DFT results

rev-vdW-DF2 run on the reaction CH3OH* → CH3O* + H* on Ru(0001) precovered with 2.9 CH2CHCH2 per nm², 1.02 nm² cell (remark: this method missed its lab check on clean surfaces' barriers; it binds differently on the clean surface) finished: coverage-induced shift of the transition-state energy from its clean-surface value, both relative to the gas phase = -0.01 eV